Computed values

AgZn18W17N36 (space group P-6m2), (201) surface / r2SCAN meta-GGA / surface energy: 1.66 J/m2